Simulation summary

Formula & Space group & Case & Functional & Theoretical E_gap [eV] & lab value \\
\hline
orthorhombic Ba4NiAgO8 & Cmmm, #65 & uniaxial [100] strain of +2% & PBEsol & 0.00 & - \\
tetragonal Ta4Ni & I4/m, #87 & - & HSEsol & 0.00 & - \\
rhombohedral SrCo3 & R-3m, #166 & - & HSE12s & 0.00 & - \\
trigonal Cd2Mg4S5Se & P3m1, #156 & +3% [11-20]/[0001] shear strain & PBE0 & 2.97 & - \\
In4N2AsSb & P-4m2 & +1.5% uniaxial strain along [100], other dimensions held & optB88-vdW & 0.00 & - \\
Al2SbP & I-42d & at 1 GPa & DD-PBE0 & 1.22 & - \\
Pb4S3Te & Cmmm & - & HSE06 & 0.63 & - \\
rhombohedral LiYTi2O6 & R3, #146 & - & LDA & 3.20 & - \\
MoN & Pnma & -2.4% uniaxial strain along [001] & AM05 & 0.00 & unstrained MoN (phase not stated): band gap 0 eV (a metal, no gap) \\
tetragonal Ag2ScTlS4 & I-4, #82 & - & HSE06 & 1.88 & - \\
Ta6V2Pd & Immm & - & HSE12s & 0.00 & - \\
tetragonal niobium tetratelluride (NbTe4) & P4/mcc, #124 & - & N12 & 0.00 & band gap 0 eV (metallic, no gap) \\